[optB88-vdW//rev-vdW-DF2] adlayer of Al(CH3) on the Al-terminated (10-11) surface of Ni2Al3, 1.21 nm² cell (remark: not checked against measurements): mean formation energy per adsorbate (0.8 per nm², against Al(s), CH4(g) and H2(g)) = -0.17 eV, mean formation energy per adsorbate (4.1 per nm², against Al(s), CH4(g) and H2(g)) = -0.16 eV, mean formation energy per adsorbate (5.8 per nm², against Al(s), CH4(g) and H2(g)) = -0.17 eV, mean formation energy per adsorbate (8.3 per nm², against Al(s), CH4(g) and H2(g)) = -0.10 eV, mean formation energy per adsorbate (9.1 per nm², against Al(s), CH4(g) and H2(g)) = 0.10 eV, mean formation energy per adsorbate (9.9 per nm², against Al(s), CH4(g) and H2(g)) = 0.27 eV
[RPBE//rev-vdW-DF2] NH/η2-CuAl(001) (Al/Cu-terminated, b < c < a setting), 1.23 nm² cell (remark: not checked against measurements; the surface itself rearranges; may be far too high, as forms that rebuild the surface were set aside): mean formation energy per adsorbate (10.6 per nm², against NH3(g) and H2(g)) = -0.13 eV